DFT (r2SCAN) gives Sc3NiRu2Ga3 (P-62m) a unscreened plasma energy of free electrons of 3.95 eV, a least unscreened plasma energy over polarisations of 3.13 eV, a lowest plasmon of 14.73 eV, a sunlight absorbed by an opaque piece of 39 %, a daylight through a 10 nm film of 22 % and a width of hyperbolic range of 0.00 eV.
DFT (r2SCAN) predicts that Sr4AgIn12 (Im-3m) has a unscreened plasma energy of free electrons of 4.58 eV, a lowest plasmon of 11.14 eV, a plasmonic quality −ε1/ε2 at 633 nm of 1.2, a sunlight absorbed by an opaque piece of 23 %, a daylight through a 10 nm film of 26 % and a mean interband ε2 from 800 to 2500 nm of 65.
DFT (r2SCAN) gives Hf2ZnSb3 (P-4m2) a unscreened plasma energy of free electrons of 3.96 eV, a least unscreened plasma energy over polarisations of 2.58 eV, a lowest plasmon of 16.97 eV, a sunlight absorbed by an opaque piece of 49 %, a daylight through a 10 nm film of 32 % and a width of hyperbolic range of 0.00 eV.
DFT (r2SCAN) predicts that Zr6ZnIn (P4/mmm) has a unscreened plasma energy of free electrons of 3.50 eV, a lowest plasmon of 16.01 eV, a plasmonic quality −ε1/ε2 at 633 nm of 0.21, a sunlight absorbed by an opaque piece of 37 %, a daylight through a 10 nm film of 22 % and a width of hyperbolic range of 0.00 eV.
DFT (r2SCAN) predicts that SrPtGeSi (Cmcm) has a unscreened plasma energy of free electrons of 4.74 eV, a least unscreened plasma energy over polarisations of 2.94 eV, a lowest plasmon of 15.40 eV, a plasmonic quality −ε1/ε2 at 633 nm of 0.12, a sunlight absorbed by an opaque piece of 44 % and a daylight through a 10 nm film of 39 %.
DFT (r2SCAN) predicts that SrPtCuSb2 (P4/nmm) has a unscreened plasma energy of free electrons of 4.05 eV, a least unscreened plasma energy over polarisations of 2.80 eV, a lowest plasmon of 13.80 eV, a sunlight absorbed by an opaque piece of 49 %, a daylight through a 10 nm film of 49 % and a width of hyperbolic range of 0.00 eV.
DFT (r2SCAN) predicts that Ca3Ni3In (Cmcm) has a unscreened plasma energy of free electrons of 3.24 eV, a least unscreened plasma energy over polarisations of 2.47 eV, a lowest plasmon of 11.03 eV, a plasmonic quality −ε1/ε2 at 633 nm of 0.34, a sunlight absorbed by an opaque piece of 40 % and a daylight through a 10 nm film of 32 %.
DFT (r2SCAN) gives BaPdIn5 (P4/mmm) a unscreened plasma energy of free electrons of 5.27 eV, a least unscreened plasma energy over polarisations of 4.62 eV, a lowest plasmon of 11.25 eV, a plasmonic quality −ε1/ε2 at 633 nm of 0.91, a sunlight absorbed by an opaque piece of 28 % and a daylight through a 10 nm film of 24 %.
DFT (r2SCAN) predicts that Ba2Cu2In (C2/c) has a unscreened plasma energy of free electrons of 2.57 eV, a least unscreened plasma energy over polarisations of 2.31 eV, a lowest plasmon of 9.11 eV, a plasmonic quality −ε1/ε2 at 633 nm of 0.72, a sunlight absorbed by an opaque piece of 39 % and a daylight through a 10 nm film of 39 %.
DFT (r2SCAN) gives LaRhP (I4_1md) a unscreened plasma energy of free electrons of 3.21 eV, a least unscreened plasma energy over polarisations of 2.69 eV, a lowest plasmon of 14.32 eV, a sunlight absorbed by an opaque piece of 50 %, a daylight through a 10 nm film of 26 % and a width of hyperbolic range of 0.00 eV.
DFT (r2SCAN) predicts that LaZnSnH (P4/nmm) has a unscreened plasma energy of free electrons of 2.12 eV, a least unscreened plasma energy over polarisations of 1.50 eV, a lowest plasmon of 13.31 eV, a sunlight absorbed by an opaque piece of 47 %, a daylight through a 10 nm film of 18 % and a width of hyperbolic range of 0.00 eV.
DFT (r2SCAN) gives TiZnSn (Amm2) a unscreened plasma energy of free electrons of 3.26 eV, a least unscreened plasma energy over polarisations of 2.69 eV, a lowest plasmon of 15.19 eV, a sunlight absorbed by an opaque piece of 45 %, a daylight through a 10 nm film of 23 % and a width of hyperbolic range of 0.00 eV.
DFT (r2SCAN) gives Fe3GaAl (R-3m) a unscreened plasma energy of free electrons of 3.86 eV, a least unscreened plasma energy over polarisations of 3.31 eV, a lowest plasmon of 16.54 eV, a plasmonic quality −ε1/ε2 at 633 nm of 0.16, a sunlight absorbed by an opaque piece of 40 % and a daylight through a 10 nm film of 22 %.
DFT (r2SCAN) predicts that lithium superoxide (Immm) has a unscreened plasma energy of free electrons of 3.39 eV, a least unscreened plasma energy over polarisations of 2.16 eV, a lowest plasmon of 5.05 eV, a plasmonic quality −ε1/ε2 at 633 nm of 1.1, a sunlight absorbed by an opaque piece of 57 % and a daylight through a 10 nm film of 84 %.
DFT (r2SCAN) gives Hf6RhZn5 (Immm) a unscreened plasma energy of free electrons of 2.29 eV, a least unscreened plasma energy over polarisations of 2.18 eV, a lowest plasmon of 15.29 eV, a sunlight absorbed by an opaque piece of 43 %, a daylight through a 10 nm film of 21 % and a width of hyperbolic range of 0.00 eV.
DFT (r2SCAN) gives Sr3Zn2Ga2 (C2/m) a unscreened plasma energy of free electrons of 3.09 eV, a least unscreened plasma energy over polarisations of 2.01 eV, a lowest plasmon of 10.65 eV, a plasmonic quality −ε1/ε2 at 633 nm of 0.24, a sunlight absorbed by an opaque piece of 45 % and a daylight through a 10 nm film of 38 %.